Calculated properties

Within LDA on r²SCAN+rVV10 geometries, a vacuum-separated Hf$_{0.5}$Zr$_{0.5}$O$_2$ (001) slab containing 2 cation layers and constructed from the monoclinic structure (space group P21/c) (ordering: alternating Hf/Zr planes, in-plane lattice: relaxed, areas: as cut, adsorbates: none) (remark: not checked against measurements; the film left that phase as it relaxed, and what it became depends on the search) is found to have a surface excess energy per unit area relative to the parent crystal, averaged over both sides of 1.025 J m⁻², a relative energy ΔE referenced to monoclinic P21/c bulk of 850.9 meV per cation and an absolute difference in E$_{vac}$ between the top and bottom surfaces of 0.00 eV. a polar o-phase (Pca21) HfO$_2$ (001) film with 6 layers of metal ions and vacuum on both sides (polar axis: c, cell area: 26 Å², HF uptake: 2 per face per cell, face labels: as-cut polarization) was studied in r²SCAN on r²SCAN+rVV10 geometries (remark: not checked against measurements; the film left that phase as it relaxed, and what it became depends on the search), where its surface excess energy per unit area relative to the parent crystal and gaseous HF at 0 K, averaged over both sides equals -1.127 J m⁻² and its relative energy ΔE taking the bulk m-phase (P21/c) and isolated HF at 0 K as zero equals -245.4 meV per cation. a free-standing (111) film of 3 cation layers cut from polar orthorhombic (Pca21) ZrO2 (polar axis c, with 4 × (O replaced by 2 F) on each face per 46 Å² cell) was studied in r²SCAN+rVV10 (remark: not checked against measurements; includes the effect of the field from its faces' net charge; it may have no barrier to the lower form; only metastable), where its excess energy normalised to surface area, averaged over both sides, taking the crystal and free HF and H$_2$O at 0 K as zero equals -0.979 J m⁻², its total energy referenced to the monoclinic (P21/c) bulk crystal and isolated HF and H$_2$O at T = 0 K equals -431.5 meV per cation, its substitution energy per O replaced with 2 F, relative to the clean slab, with HF as reactant and H$_2$O as by-product (negative if exothermic) equals -1.786 eV and its relative energy (vs. this slab's lowest-energy structure found) equals 38 meV per cation.